WTiTeSe3, sheet | DFT-r2SCAN (remark: doubtful: it includes the strain energy of another functional's geometry) | ΔE_mix vs. isostructural 2D WTiTe4 and 2D WTiSe4 -8.517 meV per atom